Simulation summary

Calculations on a Mg-for-Ga substitution next to a Hf-for-Ga substitution in β-Ga2O3 (net charge +1, electron spin 1/2, host Ga sites with 6 bonds to O averaging 2.00 Å and 6 averaging 2.00 Å, symmetry close to C1) with r2SCAN on HSE06 geometries yield a net unpaired spin on all gallium atoms combined of -0.02 electrons, a net unpaired spin on all hafnium atoms combined of 0.00 electrons, a net unpaired spin on all magnesium atoms combined of 0.00 electrons and a net unpaired spin on all oxygen atoms combined of 1.02 electrons. With r2SCAN on HSE06 geometries, we obtain for Rh on Ga's site in wurtzite GaN (space group P63mc) (charge -1, spin 3/2, about C3v symmetry) a net unpaired spin on all gallium atoms combined of 0.13 electrons, a net unpaired spin on all nitrogen atoms combined of 0.85 electrons and a net unpaired spin on all rhodium atoms combined of 2.02 electrons.